DFT results

formula, symmetry, method, volume [Å³ per atom]
WMoO6, No. 2, r2SCAN+U, 13.2
HgIn2Te3Se, No. 1, r2SCAN+rVV10, 33.5
TaS, P-6m2, r2SCAN, 15.3
Rh4Pd6CdSi5, No. 6, r2SCAN, 14.3